Calculated properties

Calculations on thermal ALD of NiAl on Al/Ni-terminated NiAl(110) from Ni(dmap)2, then Al(CH3)3 (doses: 10 Pa for 2 s then 100 Pa for 10 s, with 5 s purges, dmap: 1-dimethylamino-2-propoxide) with a mean-field microkinetic model on rev-vdW-DF2 (worse than guessing on published processes) (remark: this model missed its lab check; growth from the precursor alone may be false; the model has no sink for the precursor's carbon, so any that stays limits growth; no growth of NiAl, with solid C favoured; that may be false, as this functional puts deposition too far uphill; the co-reactant alone keeps depositing its own metal) yield a net Al loading per cycle at T = 400 °C of 0.53 atoms/nm² and a net Ni loading per cycle at T = 400 °C of 0.00 atoms/nm². With a mean-field microkinetic model on rev-vdW-DF2 (worse than guessing on published processes), we obtain for thermal ALD of ZrAl3 on Al-terminated D023-ZrAl3(110) from Zr(N(CH3)2)4, then AlI3, then H2 (doses: 10 Pa for 2 s then 100 Pa for 10 s then 100 Pa for 10 s, with 5 s purges) (remark: this model missed its lab check; growth from the precursor alone may be false; the model has no sink for the precursor's carbon, so any that stays limits growth; saturation is unsure, as dense layers rebuild the surface; etching, with solid C favoured; that may be false, as this functional puts deposition too far uphill; the amount may depend on the film's assumed reach; the precursor alone deposits more if its residues can form a compound; etching may be this functional's error) a net Al loading per cycle at T = 400 °C of -11 atoms/nm² and a net Zr loading per cycle at T = 400 °C of -3.8 atoms/nm². With a mean-field microkinetic model on optB88-vdW//rev-vdW-DF2 (worse than guessing on published processes), we obtain for thermal ALD of CoAl on Al/Co-terminated CoAl(110) from Co(tmeda)Cl2, then Al(CH3CH(CH2)CH3)3 (doses: 10 Pa for 2 s then 100 Pa for 10 s, with 5 s purges, tmeda: tetramethylethylenediamine) (remark: this model missed its lab check; the model has no sink for the precursor's carbon, so any that stays limits growth; no growth of CoAl, with solid C favoured; that may be false, as this functional puts deposition too far uphill) a net Al loading per cycle at T = 400 °C of 0.00 atoms/nm² and a net Co loading per cycle at T = 400 °C of 0.00 atoms/nm². Calculations on an AB-type thermal ALD process for Ni<sub>2</sub>Al<sub>3</sub> on Al-terminated Ni<sub>2</sub>Al<sub>3</sub>(10-11) (A = Ni(iPr-dad)2, B = Al(CH<sub>3</sub>)<sub>3</sub>) (doses: 10 Pa for 2 s then 100 Pa for 10 s, with 5 s purges, iPr-dad: 1,4-diisopropyl-1,4-diazabutadiene) with a mean-field microkinetic model on optB88-vdW//rev-vdW-DF2 (worse than guessing on published processes) (remark: this model missed its lab check; the precursor already loosens a ligand as it lands; the model has no sink for the precursor's carbon, so any that stays limits growth; saturation is unsure, as dense layers rebuild the surface; no growth of Ni2Al3, with solid C favoured; that may be false, as this functional puts deposition too far uphill; the amount may depend on the film's assumed reach) yield a net Al loading per cycle at T = 200 °C of 0.00 atoms/nm² and a net Ni loading per cycle at T = 200 °C of 0.00 atoms/nm². Calculations on thermal ALD of Al3Sc on Al/Sc-terminated Al3Sc(111) from Sc(MeCp)3, then Al(CH3)3, then H2 (doses: 10 Pa for 2 s then 100 Pa for 10 s then 100 Pa for 10 s, with 5 s purges) with a mean-field microkinetic model on optB88-vdW//rev-vdW-DF2 (worse than guessing on published processes) (remark: this model missed its lab check; growth from the precursor alone may be false; the precursor already loosens a ligand as it lands; the model has no sink for the precursor's carbon, so any that stays limits growth; no growth of Al3Sc, with solid Sc2C3 favoured; that may be false, as this functional puts deposition too far uphill) yield a net Al loading per cycle at T = 100 °C of 0.00 atoms/nm² and a net Sc loading per cycle at T = 100 °C of 0.00 atoms/nm². With a mean-field microkinetic model on optB88-vdW//rev-vdW-DF2 (worse than guessing on published processes), we obtain for thermal atomic layer deposition of RuAl from sequential pulses of Ru(acac)3 and AlH(CH<sub>3</sub>)<sub>2</sub> on the Al-terminated RuAl(100) surface (doses: 10 Pa for 2 s then 100 Pa for 10 s, with 5 s purges, acac: acetylacetonate) (remark: this model missed its lab check; the model has no sink for the precursor's carbon, so any that stays limits growth; saturation is unsure, as dense layers rebuild the surface; no growth of RuAl, with solid Al2O3 favoured; that may be false, as this functional puts deposition too far uphill; not yet steady) a net Al loading per cycle at T = 200 °C of 0.068 atoms/nm². Calculations on thermal ALD of CuAl on Al/Cu-terminated η2-CuAl(001) (axes b < c < a) from Cu(acac)2, then Al(CH3)3 (doses: 10 Pa for 2 s then 100 Pa for 10 s, with 5 s purges, acac: acetylacetonate) with a mean-field microkinetic model on r2SCAN+rVV10//rev-vdW-DF2 (worse than guessing on published processes) (remark: this model missed its lab check; growth from the precursor alone may be false; the precursor already loosens a ligand as it lands; the model has no sink for the precursor's carbon, so any that stays limits growth; saturation is unsure, as dense layers rebuild the surface; the cycles deposit an excess of the co-reactant's metal, off the film's composition, with solid C favoured; the co-reactant alone keeps depositing its own metal; the cycles swing, perhaps falsely, and their mean is taken) yield a net Al loading per cycle at T = 400 °C of 68 atoms/nm² and a net Cu loading per cycle at T = 400 °C of 0.48 atoms/nm². With a mean-field microkinetic model on optB88-vdW//rev-vdW-DF2 (worse than guessing on published processes), we obtain for thermal ALD of CuAl2 on Al/Cu-terminated θ-CuAl2(101) from Cu(dmap)2, then AlH(CH3)2 (doses: 10 Pa for 2 s then 100 Pa for 10 s, with 5 s purges, dmap: 1-dimethylamino-2-propoxide) (remark: this model missed its lab check; the precursor already loosens a ligand as it lands; the model has no sink for the precursor's carbon, so any that stays limits growth; saturation is unsure, as dense layers rebuild the surface; growth, off the film's composition, with solid Al2O3 favoured; the amount may depend on the film's assumed reach; the co-reactant alone keeps depositing its own metal) a net Al loading per cycle at T = 100 °C of 16 atoms/nm² and a net Cu loading per cycle at T = 100 °C of 2.8 atoms/nm². With a mean-field microkinetic model on rev-vdW-DF2 (worse than guessing on published processes), we obtain for the thermal ALD cycle for Al<sub>3</sub>Ti on the Al-terminated (110) face of Al<sub>3</sub>Ti with TiBr<sub>4</sub> in the first half-cycle and AlH<sub>3</sub>(N(CH<sub>3</sub>)<sub>3</sub>) in the second (doses: 10 Pa for 2 s then 100 Pa for 10 s, with 5 s purges) (remark: this model missed its lab check; some by-products' volatility is assumed; saturation is unsure, as dense layers rebuild the surface; the cycles deposit an excess of the co-reactant's metal; the co-reactant alone keeps depositing its own metal; not yet steady) a net Al loading per cycle at T = 400 °C of 32000 atoms/nm².